DFT results

rev-vdW-DF2//r2SCAN+rVV10 predicts that a full inhibitor layer of imidazole (bound by imidazole → imidazole*) on amorphous Al$_2$O$_3$ film surface with an areal OH density of 7.2/nm² (lateral cell area 1.11 nm², 1.8 molecules per square nanometre) (remark: r2SCAN+rVV10 missed its lab check on layers' densities and losses; one more molecule would fit; one patch of a glass that a learned potential made; the slab has a lower form) has an average ΔE of reaction per molecule of -1.15 eV and a reaction energy for returning the most weakly bound molecule to the layer of -0.92 eV. rev-vdW-DF2 gives CHCHC* → CHC* + CH* on Rh(111) precovered with 4.0 I atoms/nm² (surface cell area 1.01 nm²) (remark: not checked against measurements) a reaction energy with each species adsorbed separately of 0.31 eV. r²SCAN gives a Zn atom (bonded to 5 O; 3.98 Å from the defect) at an O vacancy holding two H (charge +2; as one H on metal and a hydroxyl; the missing O was bonded to 3 In and 1 Zn; nearest metals In at 2.0 Å, In at 2.5 Å, In at 2.6 Å, Zn at 2.6 Å and In at 3.6 Å) in amorphous 5:1:3 indium-gallium-zinc oxide (remark: such values missed their lab check; a learned potential made the glass) a ⁶⁷Zn quadrupolar coupling constant C_Q of 13.4 MHz and an EFG tensor asymmetry of 0.41. r²SCAN gives a single aluminum atom adsorbed on the Al-terminated (101) facet of Al$_3$Hf in the D022 phase (bulk-terminated, minimum-surface-energy termination) (remark: not checked against measurements) a hTST prefactor for jumps in the [010] direction of 32 THz and an imaginary frequency of the transition state for diffusion along [010] (absolute value) of 2.2 THz. ωB97M-V//ωB97X-D3(BJ) predicts that the gas-phase ion-pair formation e⁻ + WCl5(OEt) → WCl5⁻ + OEt⁺ (rearranged) + e⁻ (remark: not checked against measurements; far from the other functionals) has a thermodynamic energy threshold E$_{thr}$ at 0 K of 5.29 eV. DD-PBE0 on HSE06 geometries predicts that a pair made of interstitial oxygen and an aluminum substitutional on silicon in beta-silicon nitride (charge +1, spin 1, about C1 symmetry, nucleus: Si with 4 N at 1.71 to 1.77 Å, 1.77 Å from the atom with the most spin) has a net spin within the atom's Voronoi cell of 0.001 electrons. harmonic transition-state theory on RPBE//rev-vdW-DF2 gives the reaction Ir(MeCp)(chd)* → Ir(cyclo[C(CH2)CHCHCHCH])(chd)* + H* on Ir(111) (chd: 1,3-cyclohexadiene) a base-10 logarithm of the per-site reverse rate constant in s⁻¹ at 300 °C and unit coverages of -5.4 and a log10 of the reaction probability per incident gas molecule at 300 °C of -14.2. rev-vdW-DF2 gives the reaction OSiO* → SiO* + O* on Si-terminated MnP-type RhSi(011) (axes b < a < c) (remark: this method missed its lab check) an activation energy from the adsorbed reactant of 1.28 eV. rev-vdW-DF2 gives the reaction chd* → cyclo[CH2CHCHCHCHCH]* + H* on Al-terminated Al3Ti(110) (chd: 1,3-cyclohexadiene) a transition-state C–H bond length for the bond being broken of 1.59 Å, an abs(ν$_{imag}$) at the TS, rigid slab of 1120 cm⁻¹, a q$_{ads}$(TS), net Bader charge of -0.87 e and a ΔE$_{ZPE}$‡ for the forward reaction of -0.18 eV. B2GP-PLYP-D3(BJ)//ωB97X-D3(BJ) predicts that the gas-phase ion-pair formation e⁻ + MoCpCl(CO) → MoCl(CO)⁺ + Cp⁻ + e⁻ (remark: not checked against measurements) has a thermodynamic energy threshold E$_{thr}$ at 0 K of 10.24 eV. RPBE ΔSCF on r2SCAN+rVV10 geometries gives a Cl atom (bonded to Mo) of intact adsorbed MoCl5 on clean Mo(110) surface (coverage = 0.89/nm2) (remark: not checked against measurements; may be in another magnetic state; at best metastable, as a reacted form is lower; a charge-transfer final state, so the main line may lie higher) a chemical shift of the chlorine 2p3/2 binding energy relative to chlorine bonded to hydrogen in HCl vapour, corrected by adding the work function of the adsorbate-free surface of -5.85 eV. r2SCAN-D4/SMD//B3LYP-D4 gives the breaking of the Si-O bond in a cluster model of SiO$_2$, SiF$_3$-OSi(OH)$_2$F, on reaction with HF$_2$⁻ in the aqueous phase (plus 3 explicit H2O, etchant conc. 1 M, proceeding associatively) (remark: this method missed its lab check; the change with temperature is unreliable) a common logarithm of the transition-state theory (TST) rate per bond per second in 1 molar etchant at 80 °C of 9.4. r2SCAN on HSE06 geometries gives nitrogen on the aluminum site in aluminum nitride (net charge -1, electron spin 1/2, roughly Cs local symmetry) a total net spin on aluminum atoms of 0.08 electrons and a total net spin on nitrogen atoms of 0.92 electrons. transition-state theory on rev-vdW-DF2//r2SCAN+rVV10 gives the reaction O-H* + SiMe3(NMe2) → O-SiMe3* + HNMe2 (SiMe3(NMe2) = (dimethylamino)trimethylsilane) on ZnO(0001) (wurtzite, hydroxylated, bridging OH 5.6/nm²) (surface cell area 1.08 nm², p = 10 Pa) (remark: this method missed its lab check on sticking probabilities; a lower path may exist; includes a rearrangement of the surface; the polar slab has an unscreened field; with estimated vibrations) a log10 of the rate constant from the adsorbed state in s⁻¹ at 250 °C of 4.9. PBEsol + Boltzmann transport with a constant mean free path gives orthorhombic LiSrGe$_2$ (space group Pnma) (crystal structure from r2SCAN, cell edges b, a, c in order of increasing length) (remark: not checked against measurements) a transverse Lorentz-force magnetoresistance Δρ/ρ (mean over three axes, B × MFP = 100 T nm) of 0.79 %, a transverse Lorentz-force magnetoresistance Δρ/ρ (mean over three axes, B × MFP = 1000 T nm) of 37 %, an orbital contribution to the longitudinal magnetoresistance at Bλ = 100 T nm, averaged over x, y and z of 0.42 % and an orbital contribution to the longitudinal magnetoresistance at Bλ = 1000 T nm, averaged over x, y and z of 13 %. r2SCAN+rVV10 predicts that polar orthorhombic (Pca2_1) HfO$_2$, Y on 6.25% of cation sites, compensating O vacancies on 1.56% of O sites, uncompensated O vacancies on 1.56% of O sites (zero stress, single Hf$_{30}$Y$_2$O$_{62}$ SQS, single domain, axis 1 ∥ long axis, axis 3 ∥ P (fluorite reference)) has a clamped-ion piezoelectric coefficient e33 of 0.57 C/m², a piezoelectric tensor component e33, internal-displacement contribution of -1.99 C/m² and an elastic stiffness coefficient C33, clamped-ion contribution of 437 GPa. optB88-vdW//rev-vdW-DF2 predicts that the reaction MoH2Cp2* → MoHCp2* + H* on Si-terminated tetragonal MoSi2(112) (remark: this method puts whole depositions too far uphill) has a reaction energy with each species adsorbed separately of -0.89 eV. r2SCAN+rVV10 + spin-orbit coupling gives substitutional vanadium at the Mo site with an adjacent H adatom in free-standing monolayer 2H-MoTe$_2$ (remark: the same atoms are lower as another defect; such values missed their lab check) an acceptor ionization energy (0/-1) of 1.16 eV, a (0/-1) charge transition level below the CBM of -0.12 eV, a (0/-1) charge transition level relative to the vacuum level of -3.79 eV, a (-1/-2) charge transition level above the VBM of 1.73 eV, a (-1/-2) charge transition level below the CBM of -0.69 eV and a (-1/-2) charge transition level relative to the vacuum level of -3.22 eV. ωB97M-V//ωB97X-D3(BJ) gives the gas-phase dissociative electron attachment e⁻ + SbCl2(NHMe) → SbCl2⁻ + NHMe (remark: not checked against measurements; a ground state's spin is unsure) a thermodynamic energy threshold E$_{thr}$ at 0 K of 0.73 eV. B2GP-PLYP-D3(BJ)//ωB97X-D3(BJ) predicts that the gas-phase dissociative electron attachment e⁻ + Se(NH2)(OiPr) → Se(NH2)⁻ + OiPr (remark: not checked against measurements) has a thermodynamic energy threshold E$_{thr}$ at 0 K of 1.00 eV. PBEsol + non-self-consistent spin-orbit coupling predicts that a free-standing 1.72 nm diameter [110] nanowire of Pt (space group Fm-3m) (43 atoms per repeat) has a Fermi-level DOS per atom of 1.84 states/(eV atom). transition-state theory on rev-vdW-DF2//r2SCAN+rVV10 predicts that the reaction [C4H9S]* + Ru(tmm)(CO)3 → [C4H9S]Ru(tmm)(CO)2* + CO (Ru(tmm)(CO)3 = tricarbonyl(trimethylenemethane)ruthenium) at a full inhibitor layer of butanethiol (bound by BuSH + OH* → C4H9S* + H2O; 3.8 per nm²), less one molecule per cell, on disordered RuO2 layer on Ru(0001), with 3.8 OH per nm² (a model of ruthenium's native oxide) (1.57 nm² cell, gas at 10 Pa) (remark: not checked against measurements; an unconfirmed saddle; its electronic state is in doubt; one patch of a glass that a learned potential made; the reference layer relaxed to a lower form; with estimated vibrations) has an Arrhenius activation energy E$_a$ with the adsorbed state as initial state, T = 250 °C of 2.03 eV, a log10 of the rate constant from the adsorbed state in s⁻¹ at 250 °C of -7.1, a common logarithm of the rate coefficient for the reverse process (per second) at 250 °C of 5.4 and a log10 of the fraction of impinging molecules that react at 250 °C of -20.9. GGA-PBEsol predicts that interstitial carbon in C-type scandium(III) oxide (in the lowest-lying minimum on its diffusion path) (remark: a rival form or path lies close; not checked against measurements) has a lowest diagonal component of the elastic dipole tensor in its principal axes, for charge state +4 and a Fermi level at the valence band edge (positive if it swells the crystal) of 15.3 eV, a middle principal elastic dipole moment at charge +4, Fermi level at VBM (sign convention: positive expands the crystal) of 20.0 eV and a largest principal value of the elastic dipole tensor in charge state +4 with the Fermi level at the VBM (positive for lattice expansion) of 22.2 eV. RPBE//r2SCAN+rVV10 predicts that methoxo(methyl)bis(methylcyclopentadienyl)hafnium adsorbed on bare cubic TaN(100), distorted (1.54 nm² supercell) (remark: not checked against measurements; a structure isn't fully relaxed; its electronic state is in doubt; the ideal slab's distortion is peculiar to this cell) has an energy of molecular adsorption, with negative values meaning bound of 0.93 eV. r2SCAN+rVV10 gives the removal of one surface atom as SiCl(g) on H-terminated Si(111) surface, one H atop each top Si atom, after Cl substitution of 0.9 H nm⁻² (1.15 nm² surface cell) (remark: not checked against measurements; an upper bound) a removal energy of the most easily removed site found, with surface species providing any ligands of 6.39 eV. dielectric-dependent range-separated hybrid r2SCAN gives Re on W's site in free-standing monolayer 2H-WSe2 (remark: such values missed their lab check) a (+1/0) charge transition level above the VBM of 1.46 eV, a donor ionization energy (+1/0) of 1.11 eV, a (+1/0) charge transition level relative to the vacuum level of -4.30 eV, an acceptor ionization energy (0/-1) of 2.24 eV, a (0/-1) charge transition level below the CBM of 0.34 eV and a (0/-1) charge transition level relative to the vacuum level of -3.53 eV. transition-state theory on r2SCAN+rVV10 gives the reaction Si-CH3 + HF → Si-F + CH4 of one molecule with one Si-CH3 bond in methylated silica glass (SiCOH) with equal numbers of methyl groups and Si atoms (simulation cell Si$_{22}$C$_{22}$O$_{33}$H$_{66}$) (single site chosen for a low-energy transition state: bond length 1.86 Å, Si under attack with 2 O and 2 C neighbors, departing C with 3 H and 1 Si neighbors and angles to the bond of 110°, 111° and 112°) (remark: not checked against measurements; the glass is a bond-switching model; no tunnelling or back reaction) a log10 of the attempt frequency in s⁻¹ at 25 °C, including the zero-point energy factor of 13.7, a decadic logarithm of the rate coefficient in s⁻¹ for a molecule in the site neighbouring the bond at 400 °C of -0.2, a log10 of the rate in s⁻¹, normalized per bond, at the equilibrium gas loading for 1 bar and 400 °C of -3.4, a log10 of the attempt frequency in s⁻¹ at 400 °C, including the zero-point energy factor of 12.9, a decadic logarithm of the rate coefficient in s⁻¹ for a molecule in the site neighbouring the bond at 900 °C of 5.1 and a log10 of the rate in s⁻¹, normalized per bond, at the equilibrium gas loading for 1 bar and 900 °C of 0.6. RPBE on r2SCAN+rVV10 geometries gives Ag adatom on free-standing 1H-MoS$_2$ monolayer with a θ = 21.8° 5-7 tilt GB featuring Mo-Mo bonds (remark: the same calculation in r2SCAN+rVV10 missed its lab check) a binding energy at the most stable site, relative to the free atom (positive = bound) of 1.33 eV, a penetration transition-state energy vs. free atom of 1.74 eV, a ΔE$_{min}$ (ref. adatom on pristine sheet) of -1.18 eV and a ΔE$_{TS}$ for passing through the sheet (ref. adatom on pristine sheet) of 1.89 eV. r²SCAN gives V_O + S near the interface of a-Al$_2$O$_3$ on bixbyite In$_2$O$_3$(001) (at a depth of 0.1 Å in amorphous Al$_2$O$_3$ from interface 1) (remark: one site in one model; a nearby site is lower; a lower state of another sort isn't counted; a lower structure may be missing; not checked against measurements) an E$_b$(S) at constant q = +2 (vs. free S atom, E$_b$ > 0 means bound) of 1.14 eV, a BE w.r.t. free S atom (E$_F$ at bixbyite In$_2$O$_3$ VB edge, positive = bound) of 1.14 eV, an E$_{bind}$(S) (isolated-atom reference, exothermic positive, E$_F$ at midgap of bixbyite In$_2$O$_3$) of 1.14 eV and an energy cost of removing the bound S as a free atom with E$_F$ at the conduction band edge of bixbyite-phase In$_2$O$_3$ of 2.41 eV. r²SCAN gives Mo_Ni at the Σ5(310)[001] STGB in NiAl (CsCl structure) (1.29 solutes per nm² of boundary) a nearest-neighbor Mo-Al distance (shortest) of 2.63 Å, a nearest-neighbor Mo-Ni distance (shortest) of 2.84 Å and an additional expansion perpendicular to the boundary plane vs. the clean boundary of 0.07 Å. PBEsol ΔSCF on r2SCAN geometries gives a Ta atom (bonded to 2 O at 1.91 to 2.06 Å and 4 N at 2.07 to 2.36 Å; 0.7 Å outside the electrode's outer plane) in a stack of TaN(001)–amorphous HfO$_2$–TaN(001) junction with O added at an areal density of 4.8 nm⁻² (remark: atoms' shifts narrowly missed their lab check; one small model of the interface; the stack has a lower, rebuilt form) a Ta 4f binding energy relative to gas-phase TaF$_5$ (solid referenced to the Fermi level, gas to the vacuum level) of -10.21 eV, a Ta 4f core-level shift (CLS) with respect to the mean line inside the electrode of 1.18 eV, an initial-state ΔBE(Ta 4f) vs. mean line in the electrode interior of 1.02 eV and a core-hole screening contribution to the Ta 4f binding energy shift from the average line position inside the electrode of 0.16 eV. rev-vdW-DF2 gives the loss of one H atom from adsorbed CH$_2$CHCHC to the Ni(111) surface, leaving CHCHCHC* and H* (remark: not checked against measurements) a reaction energy with each species adsorbed separately of 0.00 eV.